First-principles data

Sc<sub>2</sub>Si<sub>4</sub>O<sub>11</sub> (C2) by r2SCAN, of the electrons alone, at long wavelengths → birefringence 0.058, refractive index 1.758